Calculated properties

r2SCAN+rVV10 predicts that the band of the umbrella of CH3 bonded to N (3 modes per cell) at the reacting site after the step O-H* + Hf(NEtMe)4 → O-Hf(NEtMe)3* + HNEtMe on α-cristobalite SiO2(101) with 4.9 single silanols per nm² (1.6 nm² cell) (remark: such values missed their lab check in r2SCAN+rVV10; the product may have lower forms) has a harmonic wavenumber (intensity-weighted mean) of 1437 cm-1.
r2SCAN predicts that the C(i)-N(i) complex in Si (charge -1, Cs symmetry, local vibrational mode: the 4th highest of 6) has a harmonic wavenumber of 723 cm-1, a harmonic wavenumber (¹⁵N in place of ¹⁴N at the defect's N) of 707 cm-1 and a harmonic wavenumber (³⁰Si in place of ²⁸Si at a Si 1.74 Å from the defect's N) of 718 cm-1.
r2SCAN+rVV10 predicts that the band of the antisymmetric N-H stretch of weakly hydrogen-bonded NH2 bonded to Si (2 modes per cell) at the reacting site before the step N-H* + SiH3(NiPr2) → N-SiH3* + HNiPr2 on β-Si3N4(0001) with 6.0 NH2/nm² and 6.0 NH/nm² (cell covering 1.5 square nanometres) (remark: such values missed their lab check in r2SCAN+rVV10) has a harmonic wavenumber (intensity-weighted mean) of 3601 cm-1 and a harmonic wavenumber with D in place of H of 2654 cm-1.
RPBE at r2SCAN's lattice gives the N(i)-N(i) complex in monoclinic HfO2 (charge +4, Ci symmetry, local vibrational mode: the 3rd highest of 5, shared by the defect's N and N) (remark: its lab check passed, but had no case like this) a harmonic wavenumber of 840 cm-1.